First-principles data

We ran DFT-PBEsol on rhombohedral TaZrMoP$_{3}$ (#146) and found that its incompressibility is 193 GPa.
When trigonal Cd$_{2}$BeSeTe$_{2}$ (#156) is calculated with DFT-PBEsol, the incompressibility is 49 GPa.
When monoclinic ZrSn$_{2}$S$_{6}$ (#12) is calculated with r2SCAN+D3(BJ), the incompressibility is 35 GPa.
When Ta3VPd4 (I4mm) is calculated with DFT-PBEsol, the incompressibility is 220 GPa.